Calculated properties

Compound & Case & Functional & Remark & Overall ESR hyperfine broadening from In, Ga and H nuclei (standard deviation σ) [mT] & Overall ESR hyperfine broadening from In, Ga and H nuclei (standard deviation σ, single dominant nucleus excluded) [mT] & PR_spin (fraction of cell, ≈170 atoms) \\
\hline
amorphous-phase InGaZnO$_{4}$ & interstitial H (charge 0; as H on metal; nearest metals Zn at 1.7 Å, In at 2.1 Å, In at 2.7 Å, In at 3.1 Å and Ga at 3.3 Å) & HSE06 on r2SCAN geometries & not checked against measurements; a learned potential made the glass; the structure isn't a minimum in HSE06; this form is never the stable one in HSE06 & 28.6 & 19.1 & 0.035 \\